Relaxed structures from a DFT study of a Ga vacancy near the interface of pseudomorphic Al0.5Ga0.5N on GaN(0001)

They can include metastable forms and reference structures, such as a clean host or a free molecule. Learned potentials proposed many of the starting structures, and made any amorphous part.

A periodic cell (Al40Ga119N160, charge +3), relaxed in r2SCAN:
319
Lattice="12.7344 0 0 0 11.0283 0 0 0 25.6158" pbc="T T T"
N 0.002 1.835 0.734
N 3.181 1.833 0.689
N 6.365 1.835 0.736
N 9.547 1.833 0.691
N 1.589 4.592 0.688
N 4.775 4.594 0.735
N 7.955 4.591 0.689
N 11.143 4.592 0.735
N 6.362 7.348 0.69
N 9.55 7.349 0.735
N 12.733 7.348 0.689
N 3.184 7.351 0.737
N 1.594 10.106 0.736
N 4.771 10.104 0.691
N 7.957 10.106 0.736
N 11.141 10.104 0.69
Ga 4.768 0.912 1.348
Ga 11.135 0.913 1.343
Ga 3.177 3.67 1.344
Ga 9.543 3.67 1.345
Ga 1.585 6.427 1.347
Ga 7.951 6.427 1.344
Ga 6.359 9.184 1.347
Ga 12.728 9.184 1.346
Ga 1.596 0.919 1.358
Ga 7.962 0.919 1.357
Ga 0.004 3.676 1.355
Ga 6.37 3.676 1.357
Ga 4.779 6.434 1.36
Ga 11.145 6.433 1.355
Ga 3.188 9.19 1.361
Ga 9.553 9.19 1.355
N 1.588 0.92 3.315
N 4.767 0.917 3.311
N 7.953 0.921 3.313
N 11.133 0.919 3.302
N 3.176 3.675 3.304
N 6.362 3.679 3.313
N 9.54 3.677 3.304
N 12.73 3.678 3.309
N 1.585 6.433 3.308
N 4.769 6.436 3.317
N 7.948 6.433 3.304
N 11.136 6.435 3.309
N 3.179 9.192 3.32
N 6.356 9.19 3.31
N 9.544 9.192 3.311
N 12.727 9.191 3.307
Ga 3.178 1.842 3.936
Ga 6.361 1.841 3.933
Ga 9.544 1.841 3.933
Ga 12.725 1.84 3.928
Ga 1.586 4.594 3.933
Ga 4.768 4.595 3.932
Ga 7.952 4.597 3.938
Ga 11.134 4.595 3.929
Ga 3.175 7.353 3.936
Ga 6.362 7.353 3.936
Ga 9.541 7.352 3.93
Ga 12.726 7.352 3.93
Ga 1.584 10.11 3.935
Ga 4.769 10.111 3.942
Ga 7.951 10.111 3.931
Ga 11.134 10.112 3.93
N 3.175 1.848 5.902
N 6.356 1.848 5.902
N 9.538 1.844 5.896
N 12.721 1.843 5.892
N 1.582 4.596 5.897
N 4.764 4.601 5.899
N 7.945 4.601 5.904
N 11.129 4.599 5.892
N 3.171 7.358 5.911
N 6.356 7.357 5.902
N 9.534 7.356 5.896
N 12.719 7.355 5.893
N 1.582 10.114 5.91
N 4.764 10.114 5.918
N 7.945 10.116 5.899
N 11.128 10.115 5.893
Ga 1.578 0.934 6.506
Ga 4.766 0.933 6.513
Ga 7.948 0.927 6.516
Ga 11.129 0.925 6.511
Ga 3.174 3.687 6.523
Ga 6.353 3.686 6.525
Ga 9.539 3.682 6.516
Ga 12.719 3.682 6.513
Ga 1.571 6.432 6.506
Ga 4.768 6.434 6.514
Ga 7.946 6.438 6.523
Ga 11.125 6.435 6.513
Ga 3.17 9.194 6.52
Ga 6.362 9.191 6.516
Ga 9.537 9.194 6.512
Ga 12.713 9.191 6.503
N 1.576 0.943 8.483
N 4.764 0.938 8.492
N 7.942 0.931 8.488
N 11.125 0.928 8.478
N 3.176 3.693 8.496
N 6.344 3.695 8.504
N 9.533 3.686 8.483
N 12.714 3.685 8.48
N 1.562 6.431 8.473
N 4.762 6.439 8.493
N 7.934 6.444 8.496
N 11.119 6.439 8.479
N 3.166 9.196 8.541
N 6.359 9.191 8.497
N 9.532 9.196 8.482
N 12.706 9.193 8.473
Ga 1.534 10.139 9.043
Ga 3.17 1.859 9.1
Ga 6.36 1.859 9.107
Ga 9.538 1.852 9.098
Ga 12.706 1.855 9.098
Ga 1.569 4.597 9.107
Ga 4.758 4.612 9.132
Ga 7.948 4.605 9.106
Ga 11.123 4.603 9.103
Ga 3.152 7.311 9.062
Ga 6.347 7.354 9.12
Ga 9.532 7.358 9.101
Ga 12.709 7.352 9.097
Ga 4.792 10.137 9.056
Ga 7.953 10.123 9.099
Ga 11.117 10.121 9.09
N 12.713 1.843 11.07
N 3.174 1.857 11.076
N 6.347 1.864 11.085
N 9.539 1.852 11.066
N 1.576 4.599 11.06
N 7.944 4.607 11.074
N 11.123 4.602 11.072
N 4.747 4.654 11.139
N 3.131 7.342 11.08
N 6.324 7.36 11.117
N 9.52 7.359 11.071
N 12.707 7.362 11.051
N 1.547 10.131 11.076
N 4.77 10.127 11.099
N 7.94 10.127 11.073
N 11.122 10.121 11.058
Ga 3.151 9.193 11.265
Ga 7.951 0.943 11.682
Ga 11.121 0.926 11.691
Ga 1.574 0.952 11.663
Ga 4.761 0.955 11.687
Ga 3.153 3.701 11.709
Ga 6.351 3.711 11.697
Ga 9.536 3.686 11.701
Ga 12.718 3.689 11.686
Ga 7.942 6.435 11.698
Ga 11.12 6.439 11.688
Ga 4.71 6.496 11.741
Ga 6.375 9.198 11.69
Ga 9.535 9.195 11.671
Ga 12.688 9.177 11.666
Ga 1.531 6.423 11.774
N 1.632 0.928 13.635
N 7.982 0.963 13.65
N 0.01 3.663 13.648
N 1.426 6.339 13.647
N 11.128 6.456 13.649
N 9.572 9.2 13.636
N 4.75 0.926 13.669
N 11.097 0.887 13.671
N 3.141 3.659 13.689
N 9.504 3.665 13.677
N 6.366 3.757 13.663
N 7.904 6.419 13.673
N 6.383 9.188 13.674
N 12.662 9.157 13.652
N 4.688 6.597 13.866
Al 1.561 4.617 14.222
Al 0.004 7.304 14.221
Al 11.093 10.105 14.25
Al 3.181 1.846 14.269
Ga 6.402 1.912 14.274
Al 9.553 1.856 14.256
Ga 12.688 1.859 14.263
Ga 4.727 4.573 14.33
Al 7.961 4.609 14.267
Ga 11.137 4.602 14.255
Al 6.458 7.406 14.309
Ga 9.545 7.35 14.266
Ga 8.03 10.148 14.274
Ga 1.275 10.253 14.336
Al 5.113 10.299 14.358
N 3.819 7.516 14.499
N 3.668 7.45 15.774
N 9.533 1.81 16.15
N 1.563 4.528 16.141
N 12.688 7.329 16.137
N 4.796 10.122 16.141
N 11.127 10.074 16.143
N 0.041 1.815 16.217
N 3.162 1.809 16.154
N 6.418 1.849 16.224
N 7.942 4.569 16.16
N 11.185 4.6 16.223
N 6.428 7.338 16.175
N 9.595 7.372 16.223
N 1.644 10.096 16.179
N 8.014 10.13 16.226
N 4.827 4.561 16.255
Al 3.243 9.241 16.712
Al 1.614 0.929 16.813
Al 7.988 0.92 16.813
Ga 11.134 0.896 16.813
Ga 4.788 0.959 16.838
Al 12.718 3.624 16.799
Ga 3.182 3.652 16.833
Al 6.413 3.654 16.824
Ga 9.557 3.656 16.812
Ga 1.319 6.249 16.85
Al 4.949 6.348 16.793
Ga 8.016 6.406 16.836
Al 11.116 6.415 16.8
Ga 6.427 9.176 16.848
Al 9.573 9.184 16.813
Ga 12.709 9.157 16.827
N 4.824 6.445 18.648
N 3.24 9.168 18.587
N 1.643 0.913 18.682
N 8.006 0.93 18.694
N 0.048 3.677 18.681
N 6.418 3.683 18.701
N 1.576 6.4 18.721
N 11.192 6.441 18.683
N 9.6 9.2 18.693
N 4.755 0.887 18.763
N 11.121 0.887 18.758
N 3.162 3.639 18.766
N 9.532 3.646 18.761
N 7.946 6.4 18.773
N 6.354 9.163 18.766
N 12.717 9.16 18.753
Al 9.558 1.826 19.349
Ga 4.798 4.58 19.35
Ga 11.16 4.584 19.35
Ga 3.216 7.342 19.32
Al 6.384 7.338 19.347
Ga 1.62 10.089 19.33
Al 4.783 10.088 19.328
Ga 0.016 1.821 19.351
Al 3.189 1.816 19.355
Ga 6.394 1.83 19.363
Al 1.599 4.553 19.353
Al 7.972 4.577 19.357
Ga 9.573 7.349 19.36
Al 12.725 7.346 19.352
Ga 7.99 10.112 19.361
Al 11.145 10.1 19.351
N 3.155 1.806 21.227
N 9.524 1.806 21.229
N 1.563 4.567 21.222
N 7.932 4.563 21.234
N 6.336 7.319 21.221
N 12.711 7.319 21.22
N 4.739 10.071 21.206
N 11.118 10.077 21.227
N 0.042 1.843 21.293
N 6.404 1.843 21.303
N 4.813 4.606 21.29
N 11.184 4.602 21.295
N 3.222 7.359 21.261
N 9.592 7.36 21.301
N 1.64 10.11 21.273
N 7.998 10.117 21.302
Al 1.605 0.907 21.877
Ga 4.772 0.898 21.88
Al 7.973 0.913 21.887
Ga 11.14 0.903 21.884
Al 0.011 3.667 21.881
Ga 3.183 3.659 21.883
Al 6.38 3.669 21.883
Ga 9.55 3.659 21.885
Ga 1.592 6.418 21.88
Al 4.787 6.426 21.877
Ga 7.957 6.416 21.883
Al 11.155 6.423 21.883
Ga 0.001 9.175 21.879
Al 3.197 9.179 21.875
Ga 6.362 9.174 21.877
Al 9.565 9.183 21.886
N 1.632 0.927 23.762
N 4.743 0.888 23.826
N 7.998 0.933 23.77
N 11.113 0.892 23.829
N 3.153 3.648 23.827
N 9.521 3.65 23.831
N 0.041 3.688 23.765
N 6.404 3.69 23.767
N 1.564 6.407 23.823
N 4.811 6.448 23.76
N 7.926 6.408 23.829
N 11.184 6.447 23.766
N 3.223 9.2 23.759
N 6.333 9.164 23.824
N 9.59 9.204 23.769
N 12.706 9.163 23.824
Ga 0.01 1.832 24.404
Al 3.183 1.827 24.41
Ga 6.374 1.833 24.406
Al 9.55 1.83 24.414
Al 1.592 4.586 24.411
Ga 4.783 4.592 24.405
Al 7.958 4.587 24.412
Ga 11.152 4.59 24.405
Al 0.001 7.343 24.412
Ga 3.192 7.348 24.408
Al 6.365 7.344 24.411
Ga 9.559 7.348 24.405
Ga 1.602 10.103 24.406
Al 4.774 10.099 24.413
Ga 7.966 10.105 24.405
Al 11.143 10.101 24.412

A periodic cell (Al40Ga119N160, charge +1, net moment 2 μB), relaxed in r2SCAN:
319
Lattice="12.7344 0 0 0 11.0283 0 0 0 25.6158" pbc="T T T"
N 0.005 1.838 0.724
N 3.185 1.836 0.68
N 6.37 1.837 0.73
N 9.551 1.835 0.683
N 1.593 4.593 0.679
N 4.779 4.595 0.727
N 7.959 4.593 0.683
N 11.148 4.595 0.724
N 0.002 7.349 0.679
N 6.367 7.35 0.682
N 3.188 7.352 0.727
N 9.555 7.351 0.726
N 1.597 10.108 0.726
N 4.775 10.106 0.683
N 7.962 10.108 0.729
N 11.145 10.105 0.679
Ga 1.599 0.921 1.349
Ga 4.771 0.915 1.341
Ga 11.14 0.915 1.336
Ga 0.008 3.679 1.349
Ga 3.18 3.672 1.339
Ga 9.547 3.672 1.338
Ga 1.589 6.428 1.339
Ga 7.955 6.429 1.339
Ga 11.15 6.435 1.349
Ga 6.363 9.185 1.342
Ga 9.558 9.192 1.35
Ga 12.731 9.185 1.338
Ga 7.965 0.921 1.353
Ga 6.373 3.678 1.353
Ga 4.782 6.435 1.353
Ga 3.191 9.192 1.353
N 1.589 0.923 3.306
N 4.767 0.92 3.304
N 7.952 0.923 3.309
N 11.134 0.921 3.296
N 3.176 3.679 3.3
N 6.361 3.681 3.31
N 9.54 3.679 3.299
N 12.731 3.681 3.304
N 1.584 6.435 3.299
N 4.77 6.438 3.309
N 7.948 6.435 3.301
N 11.137 6.438 3.305
N 3.18 9.194 3.31
N 6.357 9.191 3.303
N 9.544 9.194 3.307
N 12.727 9.192 3.299
Ga 3.178 1.843 3.939
Ga 6.359 1.843 3.938
Ga 9.544 1.843 3.935
Ga 12.726 1.841 3.929
Ga 1.587 4.599 3.938
Ga 4.767 4.599 3.938
Ga 7.951 4.6 3.941
Ga 11.134 4.598 3.93
Ga 3.176 7.354 3.936
Ga 6.359 7.356 3.942
Ga 9.541 7.354 3.933
Ga 12.728 7.355 3.935
Ga 1.584 10.112 3.933
Ga 4.769 10.113 3.942
Ga 7.949 10.112 3.936
Ga 11.135 10.113 3.933
N 3.172 1.849 5.901
N 6.35 1.85 5.902
N 9.534 1.846 5.894
N 12.719 1.845 5.89
N 1.58 4.602 5.898
N 4.76 4.607 5.901
N 7.94 4.604 5.903
N 11.126 4.601 5.89
N 3.168 7.36 5.9
N 6.348 7.36 5.905
N 9.53 7.357 5.895
N 12.719 7.357 5.894
N 1.578 10.117 5.897
N 4.761 10.116 5.907
N 7.939 10.116 5.9
N 11.125 10.116 5.892
Ga 1.576 0.93 6.519
Ga 4.761 0.928 6.53
Ga 7.942 0.928 6.526
Ga 11.126 0.927 6.519
Ga 3.172 3.688 6.534
Ga 6.347 3.688 6.538
Ga 9.534 3.685 6.525
Ga 12.717 3.685 6.521
Ga 1.576 6.441 6.528
Ga 4.756 6.442 6.537
Ga 7.939 6.442 6.535
Ga 11.123 6.439 6.522
Ga 3.167 9.196 6.527
Ga 6.351 9.194 6.536
Ga 9.533 9.196 6.522
Ga 12.716 9.196 6.517
N 1.572 0.936 8.484
N 4.756 0.928 8.497
N 7.933 0.933 8.491
N 11.119 0.93 8.478
N 3.171 3.694 8.498
N 6.333 3.697 8.508
N 9.525 3.689 8.485
N 12.711 3.688 8.48
N 1.57 6.445 8.489
N 7.923 6.447 8.501
N 11.113 6.442 8.481
N 4.741 6.452 8.509
N 3.158 9.199 8.503
N 6.341 9.194 8.508
N 9.524 9.199 8.485
N 12.708 9.2 8.477
Ga 3.164 1.856 9.114
Ga 6.345 1.856 9.123
Ga 9.531 1.851 9.111
Ga 12.706 1.853 9.107
Ga 1.568 4.605 9.12
Ga 7.937 4.607 9.123
Ga 11.119 4.605 9.115
Ga 3.146 7.36 9.134
Ga 6.332 7.356 9.147
Ga 9.523 7.361 9.117
Ga 12.706 7.359 9.111
Ga 1.556 10.126 9.088
Ga 4.753 10.121 9.111
Ga 7.938 10.122 9.115
Ga 11.116 10.121 9.103
Ga 4.747 4.624 9.153
N 12.702 1.847 11.067
N 3.167 1.856 11.075
N 6.337 1.865 11.091
N 9.529 1.851 11.07
N 1.571 4.601 11.062
N 7.932 4.608 11.083
N 11.114 4.604 11.075
N 4.736 4.661 11.147
N 3.122 7.388 11.132
N 6.306 7.355 11.132
N 9.507 7.36 11.078
N 12.697 7.364 11.054
N 1.541 10.136 11.07
N 4.746 10.121 11.109
N 7.928 10.125 11.08
N 11.111 10.122 11.061
Ga 3.123 9.227 11.631
Ga 4.751 0.945 11.711
Ga 7.939 0.941 11.699
Ga 11.116 0.926 11.704
Ga 1.563 0.952 11.684
Ga 3.147 3.696 11.722
Ga 6.336 3.711 11.72
Ga 9.527 3.687 11.715
Ga 12.712 3.689 11.7
Ga 7.926 6.439 11.723
Ga 11.114 6.443 11.703
Ga 6.355 9.199 11.713
Ga 9.526 9.198 11.694
Ga 12.687 9.184 11.686
Ga 1.527 6.428 11.791
Ga 4.684 6.502 11.798
N 1.615 0.934 13.64
N 1.389 6.309 13.649
N 4.738 0.898 13.681
N 11.088 0.886 13.673
N 7.973 0.957 13.656
N 3.134 3.644 13.687
N 12.73 3.644 13.651
N 6.351 3.741 13.678
N 9.494 3.662 13.682
N 7.887 6.419 13.69
N 11.114 6.456 13.653
N 6.349 9.18 13.683
N 9.567 9.208 13.651
N 12.687 9.163 13.654
N 4.682 6.572 13.918
Al 1.552 4.594 14.229
Al 12.731 7.312 14.226
Ga 1.513 10.131 14.236
Al 3.172 1.833 14.262
Al 9.546 1.847 14.26
Ga 12.702 1.826 14.271
Ga 6.369 1.872 14.281
Ga 4.706 4.587 14.339
Al 7.945 4.603 14.275
Ga 11.136 4.598 14.259
Al 6.406 7.393 14.325
Ga 9.532 7.352 14.277
Ga 7.986 10.138 14.279
Al 11.126 10.104 14.254
Al 4.896 10.159 14.296
N 3.787 7.527 14.568
N 3.449 7.334 15.969
N 1.579 4.534 16.136
N 12.728 7.325 16.132
N 4.78 10.091 16.139
N 11.132 10.077 16.146
N 0.046 1.825 16.225
N 3.167 1.799 16.151
N 6.416 1.841 16.233
N 9.534 1.809 16.154
N 7.944 4.566 16.168
N 11.191 4.599 16.222
N 6.412 7.33 16.194
N 9.612 7.363 16.233
N 1.668 10.084 16.168
N 8.013 10.123 16.232
N 4.832 4.565 16.269
Ga 1.616 6.392 16.658
Al 3.243 9.177 16.728
Al 1.617 0.902 16.783
Ga 4.784 0.922 16.812
Al 7.987 0.915 16.806
Ga 11.147 0.9 16.804
Ga 3.182 3.647 16.814
Al 0.017 3.657 16.787
Al 6.406 3.652 16.819
Ga 9.566 3.661 16.804
Al 4.901 6.372 16.806
Ga 8.013 6.411 16.829
Al 11.177 6.42 16.787
Ga 0.008 9.159 16.781
Ga 6.407 9.177 16.828
Al 9.582 9.181 16.802
N 3.249 9.172 18.619
N 1.65 0.912 18.67
N 8.014 0.928 18.694
N 0.058 3.681 18.677
N 6.428 3.679 18.704
N 1.617 6.413 18.655
N 4.841 6.439 18.677
N 11.208 6.44 18.678
N 9.609 9.2 18.69
N 12.73 9.163 18.733
N 4.762 0.882 18.757
N 11.13 0.888 18.757
N 3.173 3.636 18.76
N 9.542 3.645 18.761
N 7.959 6.4 18.776
N 6.361 9.163 18.766
Ga 0.03 1.827 19.326
Al 3.195 1.816 19.332
Ga 6.396 1.825 19.346
Al 9.568 1.825 19.337
Al 1.612 4.588 19.299
Ga 4.804 4.578 19.336
Al 7.981 4.577 19.345
Ga 11.175 4.587 19.329
Al 0.036 7.335 19.29
Ga 3.219 7.336 19.316
Al 6.394 7.338 19.338
Ga 9.594 7.346 19.339
Ga 1.629 10.088 19.312
Al 4.788 10.087 19.321
Ga 7.996 10.107 19.344
Al 11.163 10.095 19.328
N 3.163 1.806 21.217
N 9.533 1.807 21.224
N 1.573 4.575 21.195
N 7.942 4.563 21.23
N 6.35 7.321 21.222
N 12.728 7.318 21.188
N 4.75 10.074 21.209
N 11.129 10.077 21.216
N 0.052 1.846 21.282
N 6.412 1.843 21.297
N 4.823 4.604 21.289
N 11.193 4.604 21.286
N 3.234 7.36 21.27
N 9.605 7.362 21.293
N 1.647 10.112 21.27
N 8.008 10.118 21.297
Al 1.612 0.908 21.859
Ga 4.778 0.901 21.865
Al 7.98 0.913 21.872
Ga 11.153 0.904 21.863
Al 0.025 3.672 21.854
Ga 3.186 3.664 21.857
Al 6.387 3.668 21.87
Ga 9.562 3.661 21.869
Ga 1.602 6.419 21.858
Al 4.797 6.426 21.864
Ga 7.971 6.418 21.868
Al 11.173 6.427 21.855
Ga 0.013 9.169 21.852
Al 3.204 9.18 21.862
Ga 6.372 9.176 21.865
Al 9.575 9.184 21.868
N 0.05 3.691 23.749
N 1.638 0.93 23.752
N 4.75 0.891 23.82
N 8.005 0.934 23.763
N 11.12 0.893 23.819
N 3.157 3.65 23.814
N 6.412 3.691 23.761
N 9.529 3.651 23.823
N 1.57 6.408 23.813
N 4.82 6.449 23.756
N 7.936 6.409 23.823
N 11.194 6.449 23.75
N 3.23 9.203 23.753
N 6.341 9.165 23.82
N 9.598 9.206 23.759
N 12.713 9.162 23.811
Ga 0.016 1.836 24.388
Al 3.188 1.83 24.396
Ga 6.38 1.835 24.395
Al 9.558 1.831 24.401
Al 1.599 4.588 24.396
Ga 4.788 4.592 24.392
Al 7.966 4.588 24.401
Ga 11.161 4.594 24.388
Al 0.009 7.345 24.397
Ga 3.199 7.349 24.393
Al 6.373 7.346 24.4
Ga 9.569 7.349 24.39
Ga 1.607 10.105 24.39
Al 4.78 10.101 24.401
Ga 7.974 10.106 24.394
Al 11.151 10.102 24.397

A periodic cell (Al40Ga119N160, charge +2, net moment 1 μB), relaxed in r2SCAN:
319
Lattice="12.7344 0 0 0 11.0283 0 0 0 25.6158" pbc="T T T"
N 0.002 1.839 0.729
N 3.182 1.837 0.685
N 6.369 1.839 0.73
N 9.549 1.837 0.684
N 1.59 4.594 0.685
N 4.777 4.596 0.73
N 7.957 4.594 0.685
N 11.144 4.596 0.729
N 3.185 7.353 0.73
N 6.365 7.351 0.685
N 9.552 7.353 0.729
N 12.733 7.351 0.685
N 1.593 10.11 0.73
N 4.773 10.108 0.685
N 7.96 10.11 0.73
N 11.141 10.108 0.684
Ga 1.599 0.922 1.348
Ga 4.771 0.915 1.336
Ga 7.966 0.922 1.348
Ga 11.139 0.915 1.336
Ga 0.007 3.679 1.348
Ga 3.18 3.673 1.337
Ga 6.374 3.679 1.348
Ga 9.547 3.672 1.336
Ga 1.588 6.43 1.337
Ga 4.782 6.436 1.349
Ga 7.955 6.429 1.336
Ga 11.15 6.436 1.348
Ga 3.191 9.193 1.349
Ga 6.363 9.186 1.337
Ga 9.558 9.193 1.348
Ga 12.73 9.187 1.336
N 1.591 0.92 3.303
N 4.771 0.917 3.296
N 7.958 0.92 3.303
N 11.138 0.918 3.296
N -0.001 3.677 3.303
N 3.179 3.675 3.297
N 6.366 3.677 3.304
N 9.546 3.675 3.296
N 1.587 6.432 3.297
N 4.774 6.434 3.304
N 7.954 6.432 3.296
N 11.142 6.434 3.303
N 3.183 9.191 3.304
N 6.362 9.189 3.297
N 9.55 9.191 3.303
N 12.73 9.189 3.297
Ga 3.179 1.838 3.935
Ga 6.361 1.837 3.933
Ga 9.546 1.839 3.936
Ga 12.728 1.837 3.932
Ga 1.587 4.596 3.936
Ga 4.769 4.595 3.933
Ga 7.955 4.596 3.936
Ga 11.136 4.594 3.932
Ga 3.177 7.352 3.933
Ga 6.363 7.353 3.937
Ga 9.544 7.352 3.932
Ga 12.73 7.353 3.936
Ga 1.586 10.109 3.933
Ga 4.771 10.11 3.937
Ga 7.953 10.109 3.932
Ga 11.138 10.11 3.935
N 3.181 1.837 5.889
N 6.364 1.837 5.888
N 9.548 1.838 5.89
N 12.731 1.837 5.887
N 1.589 4.594 5.891
N 4.773 4.594 5.889
N 7.957 4.595 5.89
N 11.139 4.594 5.887
N 3.18 7.351 5.891
N 6.364 7.351 5.891
N 9.547 7.352 5.887
N 12.732 7.351 5.891
N 1.589 10.108 5.889
N 4.772 10.109 5.891
N 7.956 10.109 5.887
N 11.139 10.109 5.889
Ga 1.59 0.919 6.524
Ga 4.775 0.919 6.525
Ga 7.958 0.918 6.526
Ga 11.141 0.918 6.526
Ga 3.183 3.674 6.523
Ga 6.367 3.674 6.525
Ga 9.55 3.675 6.526
Ga 12.731 3.674 6.524
Ga 1.59 6.432 6.524
Ga 4.774 6.432 6.525
Ga 7.959 6.432 6.525
Ga 11.139 6.431 6.523
Ga 3.182 9.189 6.525
Ga 6.368 9.19 6.523
Ga 9.549 9.189 6.525
Ga 12.732 9.191 6.522
N 1.587 0.919 8.479
N 4.772 0.919 8.478
N 7.956 0.918 8.481
N 11.138 0.919 8.478
N 3.18 3.671 8.475
N 6.365 3.674 8.48
N 9.547 3.676 8.479
N 12.728 3.674 8.479
N 1.588 6.432 8.482
N 4.771 6.432 8.485
N 7.956 6.432 8.478
N 11.136 6.431 8.478
N 3.179 9.189 8.485
N 6.366 9.191 8.476
N 9.546 9.19 8.48
N 12.728 9.191 8.474
Ga 3.18 1.835 9.114
Ga 6.363 1.836 9.116
Ga 9.547 1.839 9.114
Ga 12.727 1.836 9.115
Ga 1.587 4.588 9.104
Ga 4.77 4.587 9.108
Ga 7.956 4.595 9.115
Ga 11.136 4.593 9.116
Ga 3.177 7.35 9.106
Ga 6.368 7.354 9.107
Ga 9.544 7.352 9.115
Ga 12.725 7.354 9.104
Ga 1.581 10.11 9.108
Ga 4.777 10.111 9.107
Ga 7.955 10.109 9.117
Ga 11.137 10.111 9.113
N 3.182 1.833 11.07
N 6.362 1.835 11.073
N 9.549 1.841 11.068
N 12.727 1.833 11.072
N 1.591 4.586 11.057
N 4.766 4.586 11.066
N 7.956 4.597 11.07
N 11.137 4.594 11.074
N 3.174 7.347 11.091
N 6.367 7.356 11.062
N 9.543 7.352 11.072
N 12.727 7.357 11.057
N 1.579 10.106 11.066
N 4.778 10.108 11.062
N 7.953 10.108 11.075
N 11.139 10.111 11.068
Ga 1.587 0.917 11.698
Ga 4.774 0.916 11.71
Ga 7.959 0.92 11.701
Ga 11.135 0.918 11.711
Ga 3.177 3.668 11.707
Ga 6.366 3.675 11.698
Ga 9.545 3.675 11.714
Ga 12.73 3.672 11.697
Ga 1.578 6.425 11.676
Ga 4.773 6.429 11.668
Ga 7.955 6.432 11.709
Ga 11.137 6.433 11.696
Ga 3.179 9.191 11.669
Ga 6.365 9.19 11.71
Ga 9.548 9.191 11.7
Ga 12.724 9.189 11.706
N 1.331 6.282 13.598
N 5.013 6.327 13.589
N 3.212 9.451 13.589
N 1.614 0.941 13.655
N 4.753 0.91 13.679
N 7.993 0.939 13.655
N 11.104 0.901 13.678
N 3.15 3.643 13.679
N 0.017 3.68 13.652
N 6.402 3.689 13.654
N 9.515 3.66 13.68
N 7.937 6.417 13.678
N 11.157 6.449 13.652
N 6.345 9.178 13.683
N 9.58 9.21 13.655
N 12.69 9.177 13.678
Al 3.183 1.823 14.268
Ga 6.381 1.839 14.282
Al 9.549 1.843 14.266
Ga 12.718 1.83 14.282
Al 1.587 4.529 14.284
Ga 4.766 4.544 14.299
Al 7.96 4.597 14.267
Ga 11.136 4.594 14.278
Al 6.418 7.385 14.291
Ga 9.549 7.361 14.282
Al 12.678 7.382 14.285
Ga 1.542 10.124 14.3
Al 4.831 10.138 14.291
Ga 7.973 10.12 14.282
Al 11.129 10.117 14.267
N 3.15 1.817 16.161
N 9.517 1.82 16.16
N 0.025 1.856 16.235
N 6.401 1.855 16.236
N 1.56 4.566 16.164
N 4.807 4.601 16.24
N 7.926 4.578 16.16
N 11.172 4.615 16.235
N 6.345 7.34 16.168
N 12.694 7.341 16.164
N 9.581 7.372 16.236
N 1.612 10.134 16.24
N 4.753 10.097 16.168
N 7.99 10.128 16.238
N 11.109 10.091 16.161
N 3.217 7.372 16.445
Al 1.591 0.932 16.811
Ga 4.772 0.927 16.818
Al 7.967 0.923 16.809
Ga 11.13 0.915 16.814
Ga 3.176 3.665 16.824
Al 6.382 3.673 16.811
Ga 9.543 3.671 16.811
Al 12.729 3.674 16.81
Ga 1.55 6.41 16.801
Al 4.827 6.41 16.812
Ga 7.963 6.425 16.818
Al 11.14 6.434 16.811
Al 3.188 9.248 16.811
Ga 6.367 9.19 16.827
Al 9.556 9.195 16.81
Ga 12.718 9.191 16.824
N 1.626 0.941 18.699
N 7.994 0.94 18.699
N 0.034 3.696 18.698
N 6.403 3.696 18.699
N 4.816 6.45 18.702
N 11.177 6.454 18.699
N 3.218 9.218 18.701
N 9.586 9.211 18.7
N 4.744 0.903 18.77
N 11.11 0.901 18.769
N 3.152 3.656 18.772
N 9.519 3.659 18.767
N 1.557 6.413 18.764
N 7.929 6.415 18.77
N 6.337 9.173 18.775
N 12.701 9.173 18.773
Ga 0.005 1.843 19.344
Al 3.178 1.833 19.345
Ga 6.378 1.843 19.345
Al 9.546 1.837 19.341
Al 1.585 4.588 19.341
Ga 4.784 4.592 19.347
Al 7.956 4.592 19.342
Ga 11.148 4.6 19.343
Ga 3.192 7.357 19.338
Al 6.37 7.353 19.346
Ga 9.559 7.359 19.345
Al 12.725 7.352 19.342
Ga 1.593 10.118 19.347
Al 4.777 10.111 19.346
Ga 7.971 10.117 19.346
Al 11.135 10.109 19.344
N 3.148 1.818 21.233
N 9.515 1.818 21.231
N 1.556 4.576 21.23
N 7.923 4.575 21.232
N 6.332 7.332 21.233
N 12.7 7.331 21.23
N 4.74 10.089 21.233
N 11.107 10.089 21.233
N 0.031 1.857 21.302
N 6.398 1.856 21.303
N 4.806 4.613 21.302
N 11.173 4.614 21.301
N 3.215 7.371 21.296
N 9.582 7.371 21.302
N 1.623 10.128 21.302
N 7.99 10.128 21.303
Al 1.595 0.923 21.872
Ga 4.766 0.915 21.871
Al 7.964 0.922 21.871
Ga 11.133 0.915 21.87
Al 0.003 3.679 21.87
Ga 3.174 3.671 21.87
Al 6.373 3.679 21.871
Ga 9.542 3.671 21.869
Ga 1.583 6.429 21.869
Al 4.78 6.436 21.87
Ga 7.951 6.427 21.87
Al 11.147 6.435 21.87
Al 3.188 9.193 21.87
Ga 6.359 9.186 21.87
Al 9.555 9.193 21.872
Ga 12.724 9.185 21.87
N 1.627 0.94 23.767
N 4.74 0.899 23.83
N 7.994 0.94 23.767
N 11.107 0.899 23.829
N 0.035 3.697 23.765
N 3.148 3.657 23.829
N 6.402 3.697 23.766
N 9.516 3.657 23.829
N 1.557 6.414 23.828
N 7.924 6.413 23.829
N 4.81 6.454 23.765
N 11.178 6.454 23.766
N 3.218 9.21 23.765
N 6.332 9.171 23.829
N 9.586 9.211 23.767
N 12.699 9.17 23.828
Ga 0.003 1.841 24.389
Al 3.18 1.837 24.399
Ga 6.371 1.841 24.39
Al 9.547 1.837 24.398
Al 1.588 4.594 24.398
Ga 4.779 4.598 24.39
Al 7.956 4.594 24.398
Ga 11.146 4.598 24.389
Ga 3.187 7.355 24.39
Al 6.363 7.351 24.398
Ga 9.555 7.355 24.39
Al 12.731 7.351 24.398
Ga 1.596 10.112 24.39
Al 4.772 10.108 24.398
Ga 7.963 10.112 24.39
Al 11.139 10.108 24.398
